DFT results

[HSE06] TiNi3Si4 (Pm), neutral Si vacancy (site 4 of 4), 32-atom cell: density of states within about 0.4 eV of the Fermi energy = 0.340 states/eV per atom
[PBEsol] TaIrCu4 (F-43m), neutral Ta vacancy (V_Ta), cell size N_atoms = 24: density of states within about 0.4 eV of the Fermi energy = 0.558 states/eV per atom